{"compound": "Ag2 As1 Cu1 S4", "space_group": "Ama2, orthorhombic", "method": "r2SCAN", "energy of formation [eV/atom]": -0.10}
{"compound": "Nb2MoRu", "space_group": "P4/mmm", "method": "OFR2", "density of states within about 0.2 eV of the Fermi level [states/eV per atom]": 0.460}
{"compound": "Mn3AuN", "space_group": "P-4m2", "system": "+1.5% biaxial strain in the (110) plane", "method": "r2SCAN", "reflectance at 589 nm [%]": 47.16, "refractive index at 589 nm": 2.547, "extinction coefficient at 589 nm": 2.589, "refractive index at 193 nm": 1.670, "extinction coefficient at 193 nm": 1.871}
{"compound": "C1 F3 I1", "space_group": "Cmce, orthorhombic", "system": "under an applied pressure of 1 GPa", "method": "HISS", "computed smallest direct gap [eV]": 5.119, "hole mass (harmonic mean over directions) [m_e]": 1.478}